First-principles data

Q: What does r²SCAN + Landauer transport give for the fcc Cu(111) / 7 atomic planes of N-terminated WC-type TaN(0001) / fcc Cu(111) junction (listed from the bottom up, matched at 4:3:4 surface cells, strained by up to 0.4%, each crystal's close-packed rows turned from the last one's by 30° then 30°, the two leads twinned) (remark: this method missed its lab check on sharp joins of pure metals; an idealized interface)?
A: The specific resistance is 5.81 fΩ m², the mean electron reflection probability is 86.7 % and the Landauer conductance per area is 0.1492 ×10¹⁵ S/m².

Task: estimate the HISS result for molecular H$_{2}$ at an interstitial site in a-InGaZnO$_{4}$ generated with a cooling rate of 270 K/ps (electron chemical potential at the CBM, H$_{2}$ gas reservoir) (remark: a learned potential made the glass; not checked against measurements).
Answer: standard deviation over sites beside voids of the formation energy (charge 0, where H2 stays whole) 0.10 eV

Task: estimate the HSE06 result for the As-vacancy pair (AsSi–VO) in quartz (silica) (P3$_{2}$21, #154) (charge 0, spin 1/2, about C1 symmetry, nucleus: O with 1 Si at 1.62 Å and 1 As at 1.77 Å, 3.42 Å from the atom with the most spin).
Answer: principal ¹⁷O hyperfine value (smallest in size) 7.71 MHz, principal ¹⁷O hyperfine value (middle in size) 13.2 MHz, principal ¹⁷O hyperfine value (largest in size) 15.7 MHz and core-polarization part of the isotropic ¹⁷O hyperfine coupling 0.57 MHz

Task: estimate the transition-state theory on r²SCAN+rVV10 result for one CO molecule in amorphous SiO2 with one OH group to six Si (modelled as Si36O75H6) (at one cell's bottleneck, in a ring of 12 Si and 12 O atoms, centred 0.5 Å from the nearest atom of the undisturbed glass, closest contact C to H 2.50 Å) (remark: not checked against measurements; the glass is a bond-switching model; the top is approximate, as no saddle converged; uncertain by an order of magnitude or more; a real film may be far more permeable).
Answer: log10 of the permeability in mol/(m s Pa) (that cell's, dilute gas, 25 °C) -25.8, log10 of the permeability in mol/(m s Pa) (that cell's, dilute gas, 200 °C) -21.7 and log10 of the permeability in mol/(m s Pa) (that cell's, dilute gas, 400 °C) -19.6

Q: What does HSE06 (partly with r²SCAN force constants) + T-matrix and Boltzmann transport give for an Al substitutional on Mg (AlMg) in rock-salt magnesium oxide (defects of charge +1 at 1 × 10²⁰ cm⁻³, no scattering by free electrons or holes) (remark: the same calculation in r2SCAN missed its lab check on dopants that give free carriers; the defect's scattering is probably a little low)?
A: The mean phonon-defect scattering rate from the force-constant change alone (2 THz) is 0.072 ns⁻¹, the mean phonon-defect scattering rate from the force-constant change alone (3 THz) is 0.36 ns⁻¹, the mean phonon-defect scattering rate from the force-constant change alone (4 THz) is 1.1 ns⁻¹, the mean phonon-defect scattering rate from the force-constant change alone (6 THz) is 15 ns⁻¹, the mean phonon-defect scattering rate from the force-constant change alone (8 THz) is 68 ns⁻¹ and the mean phonon-defect scattering rate from the force-constant change alone (12 THz) is 71 ns⁻¹.

Task: estimate the r²SCAN + T-matrix and Boltzmann transport result for Zn on B's site in BN (F-43m) (charge -1, no free-carrier scattering, 1e20 defects/cm³) (remark: this method missed its lab check on dopants that give free carriers; the defect's scattering is probably a little low).
Answer: lattice thermal conductivity at 300 K (free paths limited by boundaries to 20 nm) 56.0 W/(m K), lattice thermal conductivity at 300 K (free paths limited by boundaries to 100 nm) 135 W/(m K) and lattice thermal conductivity at 300 K (free paths limited by boundaries to 1000 nm) 228 W/(m K)

Q: What does r²SCAN on r²SCAN+rVV10 geometries give for a C atom (bonded to H, C and N; one of 2 alike) of intact adsorbed 1,3-dimethylimidazol-2-ylidene on hydroxylated monoclinic HfO2(-111), with 2.3 terminal OH and 2.3 bridging OH per nm² (coverage 0.76 per nm²)?
A: The Bader charge of C (ground state) is 0.48 e, the Bader charge of C (with the core hole, counting its charge) is -0.80 e and the adsorbate's gain of Bader electrons with the core hole (which overstates the charge transfer) is 0.13.

Q: What does rev-vdW-DF2 give for monoclinic I$_{2}$MoO$_{2}$ (C2/c, #15) (remark: not checked against measurements; has imaginary modes; its phonons are doubtful)?
A: The harmonic free energy of formation at 200 °C (from solid Mo and O2 gas at 1 bar and I2 gas at 1 bar) is -1.028 eV/atom, the harmonic free energy of formation at 300 °C (from solid Mo and O2 gas at 1 bar and I2 gas at 1 bar) is -0.962 eV/atom and the harmonic free energy of formation at 400 °C (from solid Mo and O2 gas at 1 bar and I2 gas at 1 bar) is -0.896 eV/atom.

Q: What does HSE06 give for a Ga dangling bond (backed by three N) with Ge in place of the Ga near the interface of SiO2 on the polar faces of GaN (0.7 Å into the GaN from interface 1, the Ga face, (0001), of GaN against SiO2) (remark: one site in one model; this method missed its lab check)?
A: The isotropic Ge-73 hyperfine coupling of the atom with the most spin (charge state +1) is -481.2 MHz.

Q: What does harmonic transition-state theory on optB88-vdW//rev-vdW-DF2 give for SiO* → O* + Si* on O-precovered Mo(110) (10.7 O atoms/nm²) (cell cross-section 1.12 nm^2) (remark: the same calculation in rev-vdW-DF2 missed its lab check on clean surfaces' barriers; the layer has a lower arrangement that the search missed; the saddle has no imaginary mode on a rigid slab; the layer rearranges into a higher form than its reference, and a lower one may exist; any barrier to entering the layer is left out)?
A: The log10 of the reaction probability per collision from the gas (300 °C, if the layer doesn't block it) is 0.0.

Q: What does r²SCAN+rVV10 give for a 5-atom Cu cluster on Ru(0001), with a full layer of H in fcc hollows (unreacted on the surface) (remark: this method missed its lab check)?
A: The energy of the heaped or upright form less the flat-lying form is 0.12 eV.

Task: estimate the r²SCAN+rVV10 result for the rutile modification of TiO$_{2}$ ((100) film at +0.5% biaxial strain, space group Pnnm) (remark: not checked against measurements).
Answer: share of O in the valence band edge 0.97 and share of Ti in the conduction band edge 0.96

Q: What does r²SCAN+rVV10//rev-vdW-DF2 give for an adlayer of vtms on Cu(111) (1.41 nm² cell, vtms: vinyltrimethylsilane, SiC5H12) (remark: not checked against measurements; at best metastable in rev-vdW-DF2)?
A: The mean adsorption energy per adsorbate (negative if bound) (2.8 per nm²) is -0.83 eV.

Q: What does rev-vdW-DF2 give for CH$_{2}$NH$_{2}$* dissociation to CHNH$_{2}$* + H* over the Ru/Si-terminated CsCl-type RuSi(110) slab?
A: The C-H distance in the transition state (breaking bond) is 1.60 Å, the magnitude of the transition state's imaginary frequency (rigid slab) is 805 cm-1, the net Bader charge on the adsorbate in the transition state is -0.73 e and the zero-point correction to the forward barrier is -0.13 eV.

Q: What does HSE06 on r²SCAN geometries give for a Ga atom (bonded to 5 O at 1.86 to 2.13 Å) in amorphous phase of In-Ga-Zn-O with 3:1:1 cation stoichiometry (quenched sample no. 1, free of defects) (remark: such values missed their lab check; a learned potential made the glass)?
A: The quadrupole coupling C_Q of ⁷¹Ga is 12.1 MHz.

Task: estimate the ωB97X-D3(BJ) result for gaseous HfH2⁺ (doublet, cation of: hafnium dihydride).
Answer: harmonic wavenumber (mode 1 of 3 in ascending order) 582 cm-1, harmonic wavenumber (mode 2 of 3 in ascending order) 1893 cm-1 and harmonic wavenumber (mode 3 of 3 in ascending order) 1907 cm-1

Q: What does transition-state theory on HSE06-D3(BJ)//r²SCAN+rVV10 give for the reaction C3H9OSi* + H2 → C3H10OSi + H* at a full inhibitor layer of chlorotrimethylsilane (bound by SiMe3Cl + H* → SiC3H9* + HCl; 2.7 per nm²) on a-Al$_{2}$O$_{3}$ (7.2 OH/nm²) (supercell area 1.11 nm², p$_{gas}$ = 10 Pa) (remark: r2SCAN+rVV10 missed its lab check on layers' densities and losses; one patch of a glass that a learned potential made; the slab has a lower form)?
A: The Arrhenius activation energy of the reaction from the adsorbed state (250 °C) is 1.64 eV, the log10 of the rate constant of the reaction from the adsorbed state in s⁻¹ (250 °C) is -4.3 and the log10 of the reaction probability per collision (250 °C) is -19.2.

Task: estimate the r²SCAN+rVV10 result for N$_{2}$ on (2×1) Si$_{0.5}$Ge$_{0.5}$(100) with the dimer dangling bonds saturated by chlorine, one Cl per dimer atom (undissociated, 0.82 molecules/nm²) (remark: one random arrangement of the alloy).
Answer: shortest nonbonded distance from adsorbate N to surface Cl 3.45 Å and largest change in N-N bond length on adsorption 0.000 Å

Task: estimate the rev-vdW-DF2//r²SCAN+rVV10 result for the reaction SnH4(g) → SnH3* + H* (dissociative adsorption) at the two atoms of one dimer (bare Si and bare Si) on clean silicon (001) surface with a 2×1 reconstruction (periodic surface cell, 2.36 nm²) (remark: not checked against measurements).
Answer: adsorption energy before reaction (negative if bound) -0.60 eV and reaction energy (from the separated reactants to the product) -2.36 eV

Task: estimate the HSE06//r²SCAN+rVV10 result for the reaction H(g) → H(surface) on H-covered Ge(100) at 6.3 H atoms/nm², starting from the clean p(2×2) buckled-dimer surface (1.28 nm^2 surface supercell) (remark: r2SCAN+rVV10 missed its lab check on metals).
Answer: mean reaction energy (from zero up to this coverage) -2.91 eV

Q: What does r²SCAN+rVV10 give for the reaction Si-N + HBr → Si-Br + H-N of one molecule with one Si-N bond in Si$_{2}$N$_{2}$O glass (one representative 1.75 Å bond, attacked Si coordinated by 2 O and 2 N, leaving N by 3 Si at 131° and 132° to that bond) (remark: this method missed its lab check on reaction energies; a learned potential made the glass)?
A: The reaction energy (from the free gas and the empty glass, negative if favourable) is 1.79 eV.

Task: estimate the LC-ωPBE-D3(BJ)/SMD//B3LYP-D4 result for the aqueous cleavage of the Si-N bond of SiH-NH at a corner of the cage Si4(NH)6, whose other corners bear H (a cluster model of silicon nitride) by water (3 additional explicit water molecules, pure water, associative mechanism) (remark: this method missed its lab check; the change with temperature is unreliable; ωB97M-V's Si-N barriers are far below those from measured etch rates).
Answer: log10 of the Eyring rate per bond in s⁻¹ (80 °C, in pure water) 0.2 and log10 of the Eyring rate per bond in s⁻¹ (160 °C, in pure water) 1.1

Q: What does r²SCAN+rVV10 give for the removal of one surface atom as GaCl(g) on GaAs(110) slab, initially bare, with Cl surface coverage of 3.0 atoms per square nanometre (1.35 nm^2 surface supercell) (remark: not checked against measurements; a rebuilt layer, which a real surface needn't reach; an upper bound)?
A: The removal energy (at the easiest site found, with any ligands taken from the surface) is 3.11 eV.

Task: estimate the LDA result for tetragonal (P42/nmc) ZrO$_{2}$:Al with Al at a cation-site fraction of 6.25% and compensating V_O at an O-site fraction of 1.56% (no applied stress, one SQS realization with cell contents Zr$_{30}$Al$_{2}$O$_{63}$) (remark: not checked against measurements).
Answer: mean optical permittivity 5.45

Q: What does PBEsol on r²SCAN+rVV10 geometries give for a freestanding (-111)-oriented monoclinic Hf$_{0.5}$Zr$_{0.5}$O$_{2}$ (P21/c) thin film with a thickness of 6 cation layers (Hf and Zr in alternate planes, bare, doped with 1 Sr for Hf and 1 O vacancy per 44 Å² cell, dopants in the second cation layer) (remark: not checked against measurements; includes a move of the O vacancy to the surface)?
A: The solution energy (taking up rock-salt SrO and giving off monoclinic HfO2) is 0.776 eV per Sr and the change on doping in the vacuum-level step (face near the dopants minus far face) is -0.59 eV.

Task: estimate the detailed balance with unit sticking on rev-vdW-DF2 result for adsorbed SiH$_{2}$Cl$_{2}$ on Si-terminated C54-TiSi$_{2}$(111) (remark: this method missed its lab check on binding energies; some starts fell apart, so it may be short-lived).
Answer: log10 of the desorption rate constant in s⁻¹ (200 °C) 11.5, log10 of the desorption rate constant in s⁻¹ (300 °C) 12.3 and log10 of the desorption rate constant in s⁻¹ (400 °C) 12.8

Task: estimate the ωB97M-V//r²SCAN+rVV10 result for the reaction F* + HfCl4 → Cl* + HfFCl3 on a-Si$_{3}$N$_{4}$ (F: 4.3 nm⁻², NH: 4.3 nm⁻²) (simulation cell cross-section 1.16 nm²) (remark: r2SCAN+rVV10 missed its lab check on barriers; its edge-sharing tetrahedra may be unusually reactive; one patch of a glass that a learned potential made; the slab has a lower form).
Answer: activation barrier (from the adsorbed state) 1.08 eV and transition-state energy (relative to the separated reactants) -0.01 eV

Task: estimate the r²SCAN+rVV10 result for a 5-atom Pt cluster on W(110) (unreacted with the surface) (remark: this method missed its lab check).
Answer: energy of the heaped or upright form less the flat-lying form 2.43 eV

Q: What does optB88-vdW//r²SCAN+rVV10 give for the reaction WCl5 → WCl4* + Cl* at a full inhibitor layer of acetylacetone (enol) (bound by Hacac → C5H7O2* + ½ H2; 3.4 per nm²) on pristine TiN(100) (simulation cell cross-section 1.78 nm²) (remark: not checked against measurements; the adsorbed precursor is ionized, so this holds only at about one per cell)?
A: The activation barrier (from the adsorbed state) is 1.72 eV.

Q: What does binary-encounter-Bethe (BEB) theory on Hartree-Fock orbitals with an ωB97M-V threshold give for gaseous Al(NCO) (name: (isocyanato)aluminium) (remark: not checked against measurements)?
A: The peak total electron-impact ionization cross section is 7.19 Å² and the electron energy at the peak of the ionization cross section is 72 eV.

Task: estimate the rev-vdW-DF2 result for adsorbed Al(N(CH$_{3}$)$_{3}$) fragment on the mixed Al–Ir-terminated (110) facet of IrAl.
Answer: net Bader charge on the adsorbate 1.70 e, work function change on adsorption (one adsorbate per 1.02 nm²) -2.37 eV and highest harmonic wavenumber of the adsorbate 3039 cm-1

Q: What does r2SCAN give for the Σ15 (5-12)[11-2] symmetric tilt grain boundary in fcc Au?
A: The radius of the largest interstitial hole, to the nearest nucleus is 2.36 Å.